First-principles data

crystal & space group & system & method & remark & CBM depth below vacuum [eV] \\
\hline
GaInAs2 & Pmc21 & (110)-oriented surface, 10.7 Å thick film & r2SCAN-L & - & 4.02 \\
PdSnSe4 & C2/m & 2D slab, N = 2 layers & rVV10 & - & 5.22 \\
CaSnS2 & P4/nmm & (001) surface, 11.4 Å film & DFT (PBEsol) & - & 3.44 \\
LiNbO3-type MgSnO3 & - & (11-20)-oriented surface, 5.3 Å thick film & TASK & - & 3.61 \\
SrCuBi & P63/mmc & (11-20)-oriented surface, 4.6 Å thick film & DFT (PBEsol) & - & 2.96 \\
Mg2BN2Br & C2/c & (010) surface, 9.9 Å film & TASK & - & 0.82 \\
Na2HgF4 & C2/m & (010)-oriented surface, 8.5 Å thick film & HSE06 hybrid DFT & - & 3.47 \\
MgPb2Sn2S5 & R3m & (11-20)-oriented surface, 6.0 Å thick film & DFT-LDA & - & 4.10 \\
Hg2Zn3S4Se & Cm & (010)-oriented surface, 5.9 Å thick film & HISS & - & 3.77 \\
LaAuO & R-3m & (11-20)-oriented surface, 4.1 Å thick film & r2SCAN meta-GGA & - & 2.51 \\
WMoSSe3 & P21/m & 2D slab, 1L nanosheet & optB86b-vdW & doubtful & 4.01 \\
BaCa2Br6 & P-31m & (11-20)-oriented surface, 7.4 Å thick film & WC & - & 2.41 \\
Pb3CdS2Se2 & R-3m & (11-20)-oriented surface, 10.4 Å thick film & optB86b-vdW & - & 4.25 \\
MgZnSi2O6 & C2/c & (110)-oriented surface, 12.9 Å thick film & DFT-LDA & - & 3.81 \\
IrPS3Se & C2/m & 2D slab, N = 2 layers & HSE06+D3 & - & 3.86 \\
Ti2Se3 & R-3c & (10-11)-oriented surface, 10.3 Å thick film & r2SCAN+D3(BJ)-ATM & - & 5.07 \\